Crystal & System & Functional & Energy of the S = 1 state relative to the S = 0 state [kJ/mol] \\
\hline
gaseous W(iPr-amd)(C3H7N)Cl3 (C3H7N has SMILES CC(C)[N-2]) & from the crystal with space group P21/c, Z = 8 per primitive cell, ordered model of the disordered structure & r²SCAN on an unrelaxed geometry taken from a crystal & 207 \\